Calculated properties

When the reaction Si-O + HCl → Si-Cl + H-O of one molecule with one Si-O bond in fluorosilicate glass (SiOF) with 7% F (modelled as Si36F8O68) (at one 1.62 Å bond picked as typical, with the attacked Si bonded to 4 O, and the leaving O to 2 Si at an angle of 142° to the bond, at the transition state) is calculated with r2SCAN+rVV10 (remark: the glass is a bond-switching model; the highest of 2 saddles), the q_Bader(attacked Si) is 3.24 e, the Bader charge on the leaving O atom is -1.55 e, the AIM charge on the chlorine atom from the reactant molecule is -0.64 e and the q_Bader(transferred H) is 0.60 e.

We ran r²SCAN on a Zn atom (bonded to 4 O at 1.92 to 2.02 Å) in non-crystalline In–Ga–Zn oxide with [In]:[Ga]:[Zn] = 4:2:3 (defect-free, melt-quenched sample 1) (remark: such values missed their lab check; a learned potential made the glass; the sign means little, as η is near 1) and found that its C_Q(⁶⁷Zn) is 5.8 MHz and its η (EFG) is 0.99.

We ran PBEsol on interstitial B solute at the symmetric tilt grain boundary of C11b WSi2 with boundary plane (112) and tilt axis [1-10] (solute coverage of one atom per 0.82 nm²) (remark: not checked against measurements) and found that its change in ideal work of separation per segregant atom, Rice-Wang thermodynamic model, segregant remaining at its as-fractured site (negative if embrittling) is -0.01 eV.

We ran rev-vdW-DF2 on the reaction TaH2(Cp)* → TaH(Cp)* + H* on N-terminated ε-TaN(10-11) (remark: this method puts whole depositions too far uphill) and found that its ΔE_rxn (species adsorbed separately) is -0.02 eV.

We ran r2SCAN+rVV10 on the etch step (*Ge)3GeH + H2O(g) + NH3(g) → (*Ge)3Ge(OH) + H2(g) + NH3(g) (H2O replacing H, with NH3 as the proton's relay) on hydrogen-terminated germanium (111) with one Ge-H bond per top-layer atom (1.25 nm² slab model) (remark: its k-points omit Γ, so the gap may be too wide) and found that its position of the slab's lowest empty electronic level after the step and loss of any gaseous product (vacuum level set to zero) is -3.27 eV.

When orthorhombic lanthanum nickel carbide (Amm2) (r²SCAN geometry, a < b < c setting) is calculated with r²SCAN, the ballistic-limit conductance per cross-sectional area, current crossing the (001) plane is 0.359 ×10¹⁵ S/m², the ballistic-limit conductance per cross-sectional area, current crossing the (100) plane is 0.532 ×10¹⁵ S/m², the ballistic-limit conductance per cross-sectional area, current crossing the (010) plane is 0.430 ×10¹⁵ S/m², the ballistic-limit conductance per cross-sectional area, current crossing the (110) plane is 0.506 ×10¹⁵ S/m², the ballistic-limit conductance per cross-sectional area, current crossing the (101) plane is 0.505 ×10¹⁵ S/m² and the ballistic-limit conductance per cross-sectional area, current crossing the (011) plane is 0.397 ×10¹⁵ S/m².

We ran RPBE-D3//r2SCAN+rVV10 on AlMeCl2 adsorbed on hydroxylated α-Al2O3(0001), with 15.3 bridging OH per nm² (undissociated, 0.73 molecules/nm²) (remark: not checked against measurements; counts from the monomer, though the vapour can be largely dimers) and found that its adsorption energy E_ads (negative = exothermic) is -2.05 eV.

When gaseous AlH2(PH3)⁻ (singlet, anion of: dihydrido(phosphine)aluminium) is calculated with ωB97X-D3(BJ), the Hirshfeld charge of the aluminum atom is -0.44 e, the q_Hirshfeld of each terminal H on the central Al is -0.26 e and the sum of Hirshfeld atomic charges over the phosphine ligand is -0.06 e.

When the gas-phase dissociation n-C6H14 → CH3CHCH2CH2CH2CH3 + H (parent molecule: hexane) is calculated with r2SCAN-D4//ωB97X-D3(BJ) (remark: not checked against measurements), the bond cleavage energy at 0 K is 3.91 eV.

We ran ωB97M-V/C-PCM//B3LYP-D4 with no outer waters and a literature proton hydration energy on the reaction [Zn(NH2OH)(H2O)5]²⁺ ⇌ [Zn(NH2OH)(OH)(H2O)4]⁺ + H⁺ in aqueous solution (ligand, in any protonation state: hydroxylamine) (remark: the same calculation in ωB97M-V/SMD missed its lab check; a structure keeps a stray imaginary mode) and found that its negative base-10 logarithm of the acid dissociation constant at 25 °C is 3.8.

We ran HSE06 on the F_O-F_O complex in alpha-quartz silica (minimum-energy configuration at every charge state) (remark: the pair may not be bound; not checked against measurements) and found that its relaxation volume (charge state +2, electron reservoir at the VBM) is -17.8 Å³, its relaxation volume in charge state +2 with the Fermi level at the conduction band minimum is 15.8 Å³, its change in formation energy per unit tensile biaxial strain in the (001) plane for charge state +2 with the Fermi level at the valence band maximum is 69 meV/%, its strain derivative of the defect formation energy for uniaxial stress along [100] (tensile strain positive), charge state +2, E_F at the VBM, minimum over defect orientations is -3 meV/% and its max ∂E_form/∂ε for [100] uniaxial stress, tension positive, maximum taken over orientations, charge state q = +2, ε_F = VBM is 76 meV/%.

We ran LAK with a full core hole on r2SCAN geometries on an O atom (neighbours Ga at 1.86 Å (which has 4 O), Zn at 1.94 Å (4 O), Zn at 2.06 Å (4 O), Zn at 2.09 Å (5 O); 2.32 Å from the defect) at an O vacancy (charge +2; the missing O was bonded to 1 In and 3 Zn; nearest metals Zn at 2.1 Å, In at 2.2 Å, Zn at 2.7 Å, Zn at 2.8 Å and Ga at 3.3 Å) in low-density amorphous InGaZnO4 (5.53 g/cm³) (remark: such values missed their lab check; a learned potential made the glass) and found that its shift in the O K-edge absorption threshold with respect to the same atom without the defect is 0.26 eV and its ΔE_centroid (O K-edge XAS, relative to the same atom without the defect) is -0.09 eV.

We ran HSE06+D3(BJ)//r2SCAN+rVV10 on a single Cu adatom on monolayer h-BN (unreacted with the surface) (remark: the same calculation in r2SCAN+rVV10 missed its lab check) and found that its atomic binding energy to the surface, referenced to the atom in vacuum (positive if bound) is 0.24 eV.

We ran LAK on r2SCAN geometries on an O vacancy (charge +1; the missing O was bonded to 1 In and 2 Zn; nearest metals Zn at 1.9 Å, In at 2.0 Å, Zn at 2.9 Å, Zn at 3.3 Å and Zn at 3.4 Å) in amorphous oxide of In and Zn in the atomic ratio 1:2 (remark: not checked against measurements; a learned potential made the glass; it may ionize in a larger cell; this form is never the stable one in HSE06) and found that its standard deviation of the full EPR spectrum due to In, Ga and H hyperfine splittings is 254.5 mT, its rms EPR linewidth ΔB_rms (whole pattern, In, Ga and H hyperfine structure, top-contributing nucleus left out) is 7.0 mT and its spin PR (fraction of the ~160-atom supercell) is 0.060.

We ran r2SCAN+rVV10//rev-vdW-DF2 on CH3CH2CH2* on Co/Si-terminated CoSi2(110) (remark: the same calculation in rev-vdW-DF2 missed its lab check) and found that its formation energy relative to CH4(g) and H2(g) is 1.40 eV.

We ran ωB97M-V//r2SCAN+rVV10 on the reaction C2H4(g) → C2H4* (addition to dangling bonds; one C atom bonds to each site) at the two atoms of one dimer (bare Ge and bare Ge) on otherwise H-covered Si(001)-2×1 (2.36 nm² cell) (remark: not checked against measurements) and found that its E_ads before reaction (negative = bound) is -0.73 eV and its E(product) − E(separated reactants) is -1.61 eV.